Calculated properties

Ti4CuAl5 [P3m1], Cd incorporated on the Al sublattice (site 4 of 5), 1 in 20 | PET-OMAD-S (machine-learned potential) | substitution energy 0.72 eV
LaHS2(100) surface [P21/m], 15.6 Å film | hybrid DFT (HSE06) | calculated electronic band gap 3.68 eV
BiSb3S2Te4 [Pm], isolated sheet, 2 layers | HSE06+D3 (remark: doubtful) | electron affinity (EA) 4.17 eV
ZrNb5N6 [R32], neutral vacant Zr site, 48-atom cell | r2SCAN+D3(BJ)-ATM+SOC | density of electronic states g(E) within roughly 0.4 eV on either side of the Fermi level 0.278 states/eV per atom